{"compound": "La₄AsSe₇", "space_group": "P-4m2", "method": "HISS", "calculated band gap [eV]": 0.0}
{"compound": "NiCo₃Nb₂Si₄", "space_group": "P-4m2", "method": "PET-OMat-S (machine-learned potential)", "bulk modulus [GPa]": 195}
{"compound": "NaCl-type indium(III) phosphide", "method": "r2SCAN-L", "density of states within about 0.2 eV of the Fermi level [states/eV per atom]": 0.544, "mean Fermi velocity [10⁵ m/s]": 6.514}
{"compound": "HfCa₆S₈", "space_group": "Fm-3m", "method": "SCAN", "calculated band gap [eV]": 2.7}